First-principles data

At the r2SCAN+rVV10 level, the reaction Mo(CO)6 → Mo(CO)5* + CO at a full inhibitor layer of methanesulfonic acid (bound by MeSO3H + OH* → CH3SO3* + H2O; 3.6 per nm²) on amorphous Al$_2$O$_3$ with 7.2 OH/nm² (1.11 nm² supercell) (remark: an unconfirmed saddle; one patch of a glass that a learned potential made; the slab has a lower form) shows a reacting Mo-O distance at the transition state of 3.06 Å and a reacting Mo-C distance at the transition state of 2.95 Å.